Relaxed structures from a DFT study of these cases:
- an N vacancy with added H and F near the interface of Al2O3 on GaN(0001)
- an N vacancy near the interface of Al2O3 on GaN(0001)

They can include metastable forms and reference structures, such as a clean host or a free molecule. Learned potentials proposed many of the starting structures, and made any amorphous part.

A periodic cell (Al52FGa75H5N74O79, charge -2, net moment 1 μB), relaxed in r2SCAN:
286
Lattice="11.4785 0 0 -0.4415 11.47 0 -0.3313 -0.3754 23.6772" pbc="T T T"
N 2.528 3.989 0.05
N 7.852 5.476 0.032
N 0.813 10.073 0.048
N 8.735 2.447 0.114
N 10.949 4.771 0.105
N 6.962 8.546 0.087
N 6.537 0.156 0.202
N 0.333 1.671 0.169
N 4.745 6.256 0.154
N 1.68 7.048 0.241
N 3.908 9.347 0.164
N 9.131 10.871 0.192
N 10.035 7.813 0.302
Ga 5.16 1.467 0.662
Ga 2.157 2.178 0.674
Ga 7.348 3.723 0.675
Ga 4.308 4.457 0.732
Ga 6.556 6.752 0.742
Ga 2.553 10.61 0.742
Ga 8.305 0.705 0.815
Ga 10.475 2.996 0.756
Ga 1.222 5.224 0.778
Ga 9.569 5.985 0.793
Ga 3.477 7.56 0.804
Ga 0.335 8.341 0.827
Ga 8.671 9.082 0.845
Ga 5.676 9.807 0.794
Ga 10.939 11.313 0.751
N 5.179 1.432 2.65
N 2.105 2.187 2.647
N 8.282 0.677 2.749
N 10.494 2.959 2.704
N 7.384 3.72 2.668
N 4.3 4.481 2.692
N 1.219 5.25 2.721
N 9.599 6.002 2.741
N 6.524 6.781 2.706
N 3.43 7.553 2.737
N 5.645 9.843 2.735
N 2.536 10.609 2.7
N 10.94 11.357 2.704
N 0.346 8.317 2.756
N 8.713 9.083 2.777
Ga 3.423 0.924 3.331
Ga 0.344 1.678 3.335
Ga 5.628 3.208 3.328
Ga 2.541 3.964 3.343
Ga 4.758 6.264 3.345
Ga 6.503 0.172 3.35
Ga 8.715 2.472 3.353
Ga 10.93 4.738 3.372
Ga 7.827 5.492 3.355
Ga 1.666 7.032 3.381
Ga 10.047 7.794 3.377
Ga 6.952 8.558 3.393
Ga 3.866 9.345 3.361
Ga 0.784 10.098 3.39
Ga 9.171 10.87 3.382
N 6.505 0.175 5.299
N 3.409 0.925 5.285
N 0.332 1.675 5.291
N 8.717 2.464 5.307
N 5.625 3.223 5.285
N 2.531 3.971 5.293
N 10.916 4.738 5.315
N 7.826 5.51 5.305
N 4.749 6.282 5.293
N 1.655 7.03 5.316
N 10.052 7.797 5.327
N 6.958 8.576 5.334
N 3.857 9.348 5.304
N 0.77 10.085 5.333
N 9.174 10.867 5.326
Ga 8.281 0.672 5.946
Ga 5.168 1.445 5.935
Ga 4.296 4.502 5.933
Ga 2.086 2.193 5.959
Ga 10.491 2.949 5.96
Ga 7.387 3.734 5.958
Ga 1.205 5.249 5.964
Ga 9.59 6.018 5.965
Ga 6.511 6.788 5.963
Ga 3.416 7.556 5.953
Ga 0.34 8.291 6.007
Ga 8.738 9.079 5.976
Ga 5.624 9.858 5.95
Ga 2.53 10.614 5.967
Ga 10.939 11.368 5.987
N -0.089 -0.117 7.936
N 8.289 0.666 7.889
N 5.148 1.462 7.876
N 2.071 2.189 7.909
N 10.486 2.928 7.91
N 7.382 3.743 7.91
N 4.285 4.532 7.875
N 1.171 5.224 7.89
N 9.57 6.02 7.908
N 6.524 6.816 7.906
N 3.416 7.576 7.88
N 8.754 9.083 7.922
N 5.626 9.884 7.889
N 2.514 10.616 7.91
N 0.34 8.268 7.952
Ga 6.502 0.218 8.509
Ga 8.71 2.45 8.539
Ga 5.591 3.249 8.519
Ga 2.522 3.987 8.531
Ga 4.739 6.331 8.53
Ga 6.968 8.619 8.527
Ga 3.85 9.352 8.537
Ga 3.393 0.923 8.565
Ga 0.323 1.656 8.61
Ga 10.87 4.733 8.55
Ga 7.819 5.533 8.591
Ga 10.055 7.776 8.615
Ga 0.773 10.041 8.615
Ga 9.181 10.87 8.583
Ga 1.678 6.978 8.72
N 6.502 0.327 10.434
N 3.356 0.946 10.516
N 8.695 2.464 10.47
N 5.559 3.289 10.45
N 2.505 4.025 10.464
N 10.765 4.712 10.493
N 4.774 6.403 10.454
N 6.979 8.707 10.463
N 3.906 9.479 10.464
N 9.201 10.892 10.532
N 0.307 1.627 10.607
N 7.77 5.547 10.57
N 10.009 7.757 10.571
N 0.772 9.969 10.566
Ga 1.106 5.408 10.94
Ga 5.659 10.027 11.002
Ga 5.115 1.525 11.114
Ga 2.074 2.264 11.137
Ga 10.436 2.931 11.123
Ga 7.336 3.723 11.068
Ga 4.284 4.632 11.103
Ga 6.507 6.919 11.133
Ga 8.762 9.124 11.144
Ga 8.272 0.695 11.177
Ga 3.566 7.735 11.245
Ga 2.499 10.61 11.194
Ga 9.515 6.009 11.307
Ga 0.371 8.084 11.308
Ga -0.509 11.25 11.283
H 2.052 8.067 11.759
F 2.876 5.875 12.221
H 8.297 0.604 12.709
O 0.689 4.975 12.762
O 5.442 10.297 12.831
O 7.301 3.283 12.879
O 4.919 4.738 12.936
O 6.682 7.532 12.893
O 4.86 1.716 12.968
O 1.843 2.466 12.999
O 4.215 7.699 13.035
O 9.039 9.044 13.004
O 10.346 2.917 13.093
O -0.247 10.769 13.115
O 2.554 10.861 13.07
O 9.046 6.154 13.229
O 0.02 7.862 13.297
Al 5.595 3.228 13.748
Al 0.466 3.518 13.727
Al 3.923 6.082 13.727
Al 5.457 8.753 13.72
Al 8.211 7.693 13.762
Al 8.711 2.916 13.91
Al 0.697 6.34 13.874
Al 4.178 11.238 13.86
Al 10.58 9.304 14.079
Al 1.166 11.102 14.339
Al 2.786 2.373 14.512
O 2.308 6.195 14.588
O 8.677 1.363 14.802
O 4.096 3.48 14.945
O 4.386 9.612 14.927
O -0.333 5.316 14.95
Al 9.342 5.764 15.041
O 5.581 0.571 15.101
O 6.849 8.521 15.057
O 3.104 0.725 15.169
O 0.473 0.76 15.249
O 8.887 4.071 15.193
O 0.691 9.585 15.236
O 6.629 2.988 15.264
O 1.329 3.142 15.298
O 9.362 7.664 15.296
O 9.429 10.279 15.28
Al 10.183 0.538 15.4
O 4.628 6.362 15.403
Al 7.076 1.215 15.663
O 7.439 5.966 15.863
Al 6.117 7.083 16.032
Al 7.956 9.617 16.037
Al 7.411 4.212 16.338
Al 2.725 6.552 16.264
Al 4.56 0.912 16.545
O 7.261 11.125 16.549
Al 4.308 4.029 16.639
Al 4.151 9.293 16.596
Al 0.668 2.075 16.654
Al -0.006 5.279 16.697
O 2.758 8.271 16.704
O 10.368 1.611 16.808
O 0.918 6.776 16.766
Al 0.989 8.738 16.783
O 9.794 5.864 17.04
Al 9.47 7.638 17.237
O 6.212 1.481 17.313
O 3.855 2.42 17.271
O 5.327 8.062 17.317
O 5.872 4.498 17.397
O 3.119 5.192 17.378
O 10.777 8.809 17.448
O 0.215 3.736 17.53
O 4.035 10.815 17.496
O 8.032 8.684 17.553
O 8.501 3.818 17.786
Al 7.167 0.315 18.108
O 1.621 1.448 18.092
Al 9.492 2.433 18.051
O 1.522 9.753 18.42
O 8.542 1.112 18.768
Al 9.057 5.315 18.755
Al 3.327 2.317 18.954
Al 5.042 7.637 19.027
Al 10.523 9.518 19.027
Al 1.687 -0.037 19.1
O 9.596 7.115 19.096
O -0.056 -0.263 19.186
Al 5.858 4.6 19.212
O 6.054 10.557 19.155
Al 2.873 5.332 19.313
Al 0.339 3.499 19.379
O 2.174 3.66 19.424
O 4.593 5.973 19.372
O 1.603 6.633 19.44
O 3.753 8.795 19.427
Al 7.401 9.332 19.413
Al 4.223 10.608 19.384
O 10.567 2.251 19.46
O 10.694 4.938 19.539
O 8.935 10.155 19.542
O 3.462 0.566 19.576
Al 1.936 8.433 19.641
Al 9.941 0.533 19.717
O 4.831 3.211 19.699
O 7.511 5.125 19.727
O 6.532 7.895 19.843
Al -0.255 6.684 19.865
O 0.095 8.519 20.081
O 1.186 11.131 21.105
O 0.534 3.587 21.317
O 3.019 5.158 21.297
O 4.029 10.603 21.318
O 9.382 0.655 21.43
O 6.742 2.05 21.353
O 7.318 9.631 21.409
O 5.782 4.753 21.531
O 2.05 8.611 21.463
O 3.409 2.251 21.553
Al 5.245 2.907 21.556
O 8.96 3.833 21.585
O 10.809 6.325 21.602
Al 3.182 0.426 21.665
Al 7.59 5.098 21.653
O 8.04 6.869 21.722
O 4.84 7.622 21.695
Al 2.244 3.631 21.82
Al 6.653 8.049 21.775
O 10.094 9.235 21.824
Al 0.496 9.564 21.79
Al 8.358 2.114 21.911
Al 10.609 4.508 21.887
Al 4.463 5.886 21.972
Al 3.683 8.977 21.986
Al 8.75 10.42 22.003
Al 9.626 7.519 22.157
H -0.034 1.289 22.826
H 6.235 -0.245 22.857
H 1.344 6.699 22.898
N 3.097 0.488 23.638
N 5.259 2.848 23.641

A periodic cell (Al52FGa75H5N74O79, charge +3), relaxed in r2SCAN:
286
Lattice="11.4785 0 0 -0.4415 11.47 0 -0.3313 -0.3754 23.6772" pbc="T T T"
N 7.857 5.495 0.039
N 8.735 2.456 0.111
N 2.519 4.003 0.073
N 10.949 4.782 0.147
N 0.793 10.086 0.054
N 6.536 0.17 0.235
N 0.331 1.685 0.194
N 4.748 6.262 0.182
N 6.963 8.554 0.157
N 3.906 9.36 0.208
N 1.68 7.058 0.267
N 10.044 7.832 0.304
N 9.155 10.892 0.29
Ga 5.158 1.482 0.667
Ga 2.153 2.192 0.694
Ga 7.349 3.735 0.67
Ga 4.308 4.459 0.741
Ga 2.545 10.626 0.747
Ga 8.295 0.731 0.849
Ga 10.467 3 0.772
Ga 1.225 5.237 0.806
Ga 9.566 6.003 0.805
Ga 6.556 6.75 0.773
Ga 3.478 7.568 0.825
Ga 0.341 8.354 0.841
Ga 5.672 9.828 0.831
Ga 10.963 11.337 0.802
Ga 8.681 9.088 0.885
N 5.177 1.435 2.664
N 2.102 2.193 2.672
N 10.49 2.962 2.727
N 7.387 3.722 2.677
N 4.3 4.479 2.711
N 6.526 6.782 2.737
N 2.533 10.618 2.714
N 10.943 11.37 2.748
N 8.279 0.686 2.781
N 1.22 5.256 2.76
N 9.599 6.009 2.759
N 3.428 7.555 2.773
N 0.345 8.323 2.787
N 8.712 9.088 2.812
N 5.644 9.85 2.77
Ga 3.425 0.932 3.331
Ga 5.634 3.205 3.321
Ga 2.545 3.961 3.342
Ga 4.761 6.258 3.337
Ga 6.5 0.182 3.359
Ga 0.344 1.691 3.351
Ga 8.714 2.476 3.364
Ga 10.924 4.739 3.368
Ga 7.829 5.488 3.354
Ga 1.663 7.036 3.388
Ga 10.039 7.797 3.374
Ga 6.947 8.562 3.401
Ga 3.865 9.358 3.355
Ga 0.787 10.114 3.387
Ga 9.167 10.88 3.393
N 6.504 0.172 5.319
N 3.412 0.922 5.305
N 0.331 1.681 5.322
N 8.721 2.454 5.332
N 5.631 3.209 5.295
N 2.534 3.958 5.317
N 10.915 4.73 5.338
N 7.834 5.5 5.318
N 4.755 6.268 5.306
N 10.032 7.794 5.339
N 3.857 9.355 5.32
N 0.769 10.105 5.344
N 1.649 7.028 5.383
N 6.948 8.575 5.356
N 9.166 10.868 5.354
Ga 5.174 1.434 5.936
Ga 7.39 3.72 5.944
Ga 4.308 4.479 5.907
Ga 1.2 5.205 5.916
Ga 6.523 6.78 5.936
Ga 3.457 7.564 5.882
Ga 0.298 8.335 5.922
Ga 5.625 9.867 5.946
Ga 11.368 -0.092 5.978
Ga 8.269 0.668 5.955
Ga 2.089 2.176 5.958
Ga 10.484 2.941 5.963
Ga 9.589 6.01 5.951
Ga 8.721 9.082 5.968
Ga 2.53 10.62 5.957
N 8.268 0.649 7.923
N 5.155 1.433 7.896
N 2.075 2.178 7.938
N 10.495 2.932 7.94
N 7.393 3.72 7.91
N 4.297 4.492 7.867
N 9.586 6.008 7.92
N 6.519 6.795 7.897
N 3.43 7.563 7.883
N 0.31 8.306 7.931
N 8.741 9.069 7.94
N 5.609 9.873 7.909
N 2.509 10.609 7.924
N -0.098 -0.12 7.951
N 1.189 5.218 7.958
Ga 1.656 7.027 8.146
Ga 8.712 2.429 8.532
Ga 5.617 3.209 8.498
Ga 2.567 3.949 8.507
Ga 7.818 5.507 8.542
Ga 4.755 6.271 8.46
Ga 6.943 8.6 8.498
Ga 3.847 9.36 8.512
Ga 6.488 0.193 8.558
Ga 3.411 0.914 8.562
Ga 0.321 1.648 8.603
Ga 10.861 4.723 8.552
Ga 10.035 7.767 8.576
Ga 0.77 10.073 8.589
Ga 9.167 10.865 8.567
N 5.599 3.233 10.438
N 4.741 6.296 10.396
N 6.925 8.643 10.443
N 6.448 0.252 10.527
N 3.382 0.898 10.532
N 8.711 2.429 10.48
N 2.587 3.963 10.483
N 10.827 4.725 10.547
N 7.79 5.512 10.52
N 3.818 9.366 10.466
N 9.185 10.86 10.53
N 0.312 1.607 10.618
N 10.051 7.729 10.555
N 0.781 9.989 10.576
F 1.656 6.981 10.758
Ga 7.366 3.693 11.043
Ga 1.136 4.989 11.034
Ga 4.362 4.535 11.074
Ga 6.502 6.837 11.065
Ga 8.69 9.093 11.054
Ga 5.616 9.94 11.092
Ga 8.248 0.656 11.193
Ga 5.102 1.521 11.199
Ga 2.096 2.161 11.164
Ga 10.43 2.881 11.154
Ga 3.698 7.646 11.155
Ga 2.516 10.599 11.198
Ga 9.493 5.997 11.295
Ga -0.556 11.263 11.292
Ga 0.148 8.389 11.387
H 8.3 0.573 12.725
O 1.101 5.014 12.844
O 6.477 7.351 12.835
O 7.3 3.333 12.865
O 4.799 4.803 12.886
O 3.787 7.49 12.942
O 8.934 8.899 12.886
O 5.236 9.989 12.892
O 4.657 2.013 12.991
O 1.819 2.408 12.985
O 10.4 2.993 13.085
O 9.014 6.115 13.142
O -0.274 10.583 13.109
O 2.501 10.777 13.067
O 0.212 7.849 13.2
Al 8.022 7.591 13.68
Al 5.621 3.344 13.754
Al 0.53 3.533 13.811
Al 8.721 2.906 13.896
Al 5.231 8.4 13.859
Al 4.031 6.013 13.958
Al 0.832 6.347 13.967
Al 10.329 9.151 14.005
Al 4.089 10.94 13.997
Al 1.139 11.194 14.273
Al 2.979 2.382 14.378
O 8.669 1.331 14.748
O 2.418 6.191 14.772
O 6.913 8.631 14.849
O -0.258 5.23 14.874
Al 9.361 5.745 14.939
H 1.798 9.074 14.864
O 5.578 0.469 15.007
O 4.136 3.689 14.971
O 4.161 9.434 15.001
O 3.129 0.703 15.095
O 5.044 6.871 15.094
O 9.644 7.664 15.07
O 0.437 0.689 15.221
O 6.657 2.986 15.222
O 8.962 4.039 15.168
O 9.434 10.249 15.199
O 1.451 3.056 15.285
O 1.076 9.57 15.291
Al 10.148 0.519 15.411
Al 7.051 1.185 15.6
O 7.525 5.983 15.591
Al 7.932 9.648 15.933
Al 6.487 7.325 16.155
Al 7.455 4.248 16.276
Al 4.551 0.85 16.518
Al 2.481 6.496 16.517
Al 0.694 2.029 16.639
O 7.289 11.115 16.564
Al 4.343 3.969 16.726
Al -0.117 5.194 16.696
Al 4.113 9.193 16.72
O 10.365 1.584 16.789
O 0.747 6.739 16.807
O 9.735 5.878 16.922
O 2.697 8.181 16.9
Al 9.607 7.657 17.047
Al 1.01 8.858 17.029
O 7.957 8.281 17.059
O 6.184 1.457 17.21
O 3.827 2.361 17.244
O 5.924 4.56 17.348
O 3.19 5.184 17.412
O 5.365 8.086 17.377
O 10.753 8.973 17.395
O 0.188 3.666 17.472
O 4.007 10.784 17.484
O 8.519 3.865 17.748
Al 9.521 2.475 18.026
Al 7.159 0.37 18.097
O 1.556 1.385 18.099
O 1.566 9.794 18.495
O 8.517 1.192 18.747
Al 9.052 5.392 18.698
Al 3.298 2.31 18.951
O 9.702 7.262 18.969
Al 5.086 7.688 19.095
Al 10.287 9.343 19.119
Al 1.565 -0.038 19.192
Al 5.891 4.649 19.203
O 8.696 10.143 19.35
O 5.927 10.803 19.269
O -0.609 11.053 19.285
O 10.583 2.245 19.447
Al 0.331 3.519 19.369
O 2.157 3.668 19.382
O 10.726 5.012 19.362
Al 2.936 5.316 19.403
O 4.644 6.019 19.394
O 1.668 6.644 19.434
Al 4.119 10.664 19.412
O 3.765 8.826 19.452
O 3.403 0.596 19.6
O 4.809 3.272 19.641
Al 9.894 0.535 19.686
O 7.537 5.224 19.696
Al 1.967 8.437 19.71
Al -0.205 6.688 19.837
O 6.522 8.101 19.948
Al 7.137 9.694 19.883
O 0.114 8.506 20.084
O 1.59 -0.295 21.133
O 6.736 2.091 21.325
O 0.524 3.664 21.294
O 3.047 5.152 21.308
O 3.983 10.626 21.348
O 9.346 0.65 21.409
Al 5.239 2.936 21.546
O 5.802 4.775 21.513
O 2.041 8.635 21.508
O 3.409 2.288 21.551
O 8.966 3.864 21.574
O 10.76 6.31 21.551
O 7.256 9.767 21.648
Al 3.162 0.461 21.691
Al 7.602 5.136 21.654
O 8.024 6.923 21.732
O 4.836 7.642 21.744
O 10.034 9.27 21.747
Al 0.477 9.596 21.79
Al 8.344 2.14 21.901
Al 2.231 3.647 21.852
Al 6.639 8.075 21.898
Al 10.601 4.518 21.956
Al 4.482 5.898 22.002
Al 3.673 9.003 22.035
Al 8.777 10.494 22.148
Al 9.625 7.533 22.156
H -0.028 1.286 22.85
H 6.242 -0.238 22.891
H 1.351 6.71 22.924
N 5.26 2.862 23.645
N 3.087 0.509 23.657

A periodic cell (Al52FGa75H5N74O79, charge +1), relaxed in r2SCAN:
286
Lattice="11.4785 0 0 -0.4415 11.47 0 -0.3313 -0.3754 23.6772" pbc="T T T"
N 7.846 5.487 0.032
N 8.725 2.442 0.107
N 2.515 3.997 0.056
N 10.938 4.774 0.127
N 0.786 10.079 0.051
N 6.524 0.156 0.235
N 0.321 1.673 0.187
N 4.738 6.252 0.172
N 6.952 8.546 0.156
N 3.894 9.351 0.194
N 1.669 7.05 0.254
N 10.031 7.824 0.308
N 9.143 10.883 0.294
Ga 5.144 1.471 0.665
Ga 2.142 2.187 0.688
Ga 7.34 3.726 0.668
Ga 4.298 4.453 0.741
Ga 10.459 2.993 0.765
Ga 1.214 5.227 0.794
Ga 9.558 5.993 0.805
Ga 6.543 6.739 0.776
Ga 3.466 7.559 0.82
Ga 0.331 8.345 0.842
Ga 5.654 9.813 0.837
Ga 2.535 10.613 0.752
Ga 10.955 11.324 0.808
Ga 8.282 0.719 0.854
Ga 8.669 9.076 0.895
N 5.162 1.422 2.658
N 2.09 2.178 2.66
N 10.477 2.946 2.714
N 7.372 3.71 2.668
N 4.287 4.471 2.704
N 1.205 5.239 2.737
N 6.505 6.767 2.736
N 2.52 10.596 2.716
N 10.934 11.349 2.748
N 8.263 0.669 2.78
N 9.584 5.997 2.753
N 3.414 7.54 2.756
N 0.332 8.308 2.774
N 8.699 9.07 2.817
N 5.624 9.83 2.774
Ga 3.408 0.913 3.334
Ga 0.332 1.674 3.349
Ga 5.617 3.195 3.324
Ga 2.53 3.95 3.343
Ga 6.481 0.163 3.365
Ga 8.7 2.464 3.361
Ga 10.912 4.725 3.369
Ga 7.813 5.477 3.361
Ga 4.736 6.252 3.359
Ga 1.65 7.019 3.388
Ga 10.037 7.782 3.393
Ga 6.934 8.544 3.413
Ga 3.844 9.328 3.381
Ga 0.774 10.085 3.41
Ga 9.157 10.861 3.399
N 6.484 0.148 5.318
N 3.393 0.898 5.298
N 0.316 1.655 5.309
N 8.702 2.439 5.318
N 5.612 3.197 5.289
N 2.519 3.941 5.298
N 10.893 4.712 5.319
N 7.808 5.488 5.317
N 4.719 6.263 5.32
N 1.629 7.002 5.333
N 10.035 7.777 5.348
N 3.829 9.311 5.339
N 9.155 10.845 5.349
N 6.937 8.553 5.36
N 0.754 10.061 5.359
Ga 8.26 0.649 5.944
Ga 5.152 1.421 5.931
Ga 7.372 3.706 5.948
Ga 4.283 4.47 5.92
Ga 1.185 5.21 5.939
Ga 2.072 2.165 5.954
Ga 10.473 2.924 5.955
Ga 9.573 5.994 5.955
Ga 6.488 6.761 5.956
Ga 3.378 7.521 5.976
Ga 0.321 8.269 6.003
Ga 8.717 9.056 5.979
Ga 5.598 9.833 5.952
Ga 2.513 10.593 5.973
Ga 10.92 11.348 5.986
N 8.264 0.63 7.897
N 5.135 1.425 7.881
N 2.059 2.149 7.92
N 10.47 2.89 7.916
N 7.374 3.705 7.908
N 4.279 4.485 7.874
N 1.154 5.155 7.87
N 9.557 5.993 7.912
N 6.484 6.775 7.913
N 3.341 7.515 7.945
N 8.726 9.048 7.944
N 5.584 9.842 7.906
N 2.493 10.586 7.933
N 0.323 8.241 7.969
N -0.549 11.324 7.95
Ga 6.481 0.178 8.502
Ga 8.697 2.412 8.528
Ga 5.593 3.205 8.499
Ga 2.527 3.934 8.498
Ga 10.847 4.69 8.521
Ga 4.706 6.274 8.504
Ga 6.929 8.577 8.504
Ga 3.812 9.309 8.524
Ga 3.387 0.896 8.56
Ga 0.311 1.627 8.602
Ga 7.799 5.495 8.555
Ga 10.039 7.747 8.59
Ga 0.751 10.022 8.598
Ga 9.158 10.845 8.567
Ga 1.586 6.896 8.687
N 6.484 0.271 10.438
N 5.584 3.24 10.443
N 3.364 0.923 10.523
N 8.709 2.43 10.47
N 2.551 3.979 10.465
N 10.805 4.704 10.488
N 7.776 5.509 10.533
N 4.734 6.313 10.46
N 6.918 8.639 10.452
N 3.837 9.404 10.482
N 9.181 10.856 10.529
N 0.31 1.61 10.619
N 10.033 7.731 10.577
N 0.76 10.002 10.587
Ga 1.167 5.33 10.781
Ga 7.358 3.687 11.046
Ga 5.626 9.987 11.008
Ga 5.127 1.488 11.12
Ga 10.445 2.919 11.117
Ga 4.311 4.531 11.066
Ga 6.506 6.837 11.106
Ga 8.687 9.089 11.069
Ga 8.254 0.665 11.171
Ga 2.08 2.23 11.157
Ga 3.713 7.697 11.231
Ga 2.497 10.623 11.188
Ga 9.515 5.963 11.27
Ga -0.558 11.275 11.29
Ga 0.184 8.357 11.385
F 1.921 7.54 11.836
H 8.275 0.583 12.704
O 0.973 5.1 12.664
O 5.344 10.223 12.826
O 7.298 3.308 12.868
O 4.79 4.725 12.914
O 6.556 7.372 12.887
O 8.872 8.953 12.917
O 4.865 1.709 12.973
O 1.855 2.506 13.001
O 4.116 7.606 13.027
O 10.391 3.009 13.062
O 9.045 6.093 13.142
O -0.302 10.656 13.143
O 2.507 10.839 13.058
O 0.028 7.929 13.281
Al 5.61 3.211 13.748
Al 0.504 3.662 13.712
Al 8.093 7.566 13.723
Al 5.37 8.695 13.749
Al 0.848 6.418 13.821
Al 8.734 2.906 13.882
Al 4.15 6.074 13.915
Al 4.137 11.241 13.88
Al 10.302 9.191 13.982
Al 1.151 11.191 14.284
Al 2.807 2.427 14.518
O 2.457 6.211 14.566
O 8.686 1.333 14.759
O -0.206 5.276 14.807
H 1.883 9.124 14.845
Al 9.422 5.728 14.93
O 6.842 8.598 14.915
O 4.267 9.57 14.928
O 4.145 3.517 14.976
O 5.605 0.518 15.105
O 3.125 0.755 15.1
O 9.537 7.663 15.073
O 6.678 2.988 15.234
O 8.977 4.042 15.162
O 9.42 10.247 15.239
O 0.461 0.694 15.267
O 1.329 3.134 15.289
O 1.151 9.587 15.292
Al 10.167 0.521 15.411
O 4.819 6.538 15.482
O 7.52 5.981 15.636
Al 7.09 1.213 15.652
Al 7.913 9.627 15.975
Al 6.41 7.265 16.194
Al 7.469 4.253 16.273
Al 2.814 6.545 16.299
Al 4.58 0.904 16.554
Al 0.058 5.242 16.617
Al 4.181 9.299 16.638
O 7.288 11.111 16.602
Al 0.656 2.062 16.66
Al 4.374 3.985 16.7
O 0.962 6.77 16.675
O 10.349 1.607 16.794
O 2.826 8.224 16.823
O 9.871 5.873 16.895
Al 9.589 7.628 17.023
Al 1.079 8.718 16.965
O 7.957 8.275 17.106
O 6.225 1.504 17.272
O 3.84 2.388 17.283
O 5.948 4.53 17.373
O 3.177 5.17 17.368
O 5.396 8.189 17.389
O 10.802 8.882 17.361
O 0.209 3.721 17.497
O 4.03 10.831 17.505
O 8.546 3.886 17.743
Al 9.518 2.483 18.044
Al 7.166 0.373 18.131
O 1.554 1.397 18.087
O 1.564 9.745 18.457
Al 9.082 5.386 18.697
O 8.532 1.191 18.774
Al 3.315 2.323 18.98
O 9.693 7.219 18.962
Al 10.325 9.346 19.05
Al 1.585 -0.06 19.135
Al 5.07 7.712 19.076
Al 5.895 4.65 19.21
O -0.595 11.054 19.218
Al 2.919 5.337 19.331
O 8.726 10.121 19.345
O 5.944 10.787 19.293
O 10.603 2.239 19.444
Al 0.339 3.527 19.371
O 2.166 3.677 19.39
O 4.636 6.03 19.35
O 1.634 6.647 19.418
Al 4.128 10.662 19.419
O 10.703 4.986 19.45
O 3.754 8.831 19.489
O 3.396 0.587 19.593
Al 9.92 0.527 19.684
O 4.825 3.265 19.667
O 7.549 5.214 19.698
Al 1.949 8.437 19.701
Al -0.223 6.686 19.852
O 6.511 8.082 19.948
Al 7.163 9.659 19.865
O 0.089 8.51 20.083
O 1.577 -0.312 21.109
O 6.735 2.076 21.327
O 0.529 3.65 21.299
O 3.043 5.165 21.281
O 9.361 0.638 21.407
O 3.975 10.63 21.353
O 3.398 2.279 21.535
Al 5.24 2.929 21.546
O 5.799 4.781 21.502
O 2.023 8.625 21.502
O 8.958 3.85 21.574
Al 7.601 5.132 21.648
O 10.766 6.324 21.573
O 7.267 9.749 21.634
Al 3.14 0.453 21.685
O 8.021 6.919 21.732
O 4.829 7.636 21.745
Al 2.236 3.655 21.833
O 10.034 9.268 21.771
Al 0.464 9.589 21.788
Al 8.344 2.128 21.901
Al 10.598 4.517 21.928
Al 6.631 8.067 21.898
Al 4.471 5.895 21.995
Al 3.66 8.996 22.018
Al 9.618 7.536 22.167
Al 8.775 10.485 22.154
H -0.039 1.271 22.843
H 6.228 -0.255 22.891
H 1.337 6.706 22.911
N 3.073 0.499 23.649
N 5.25 2.853 23.634
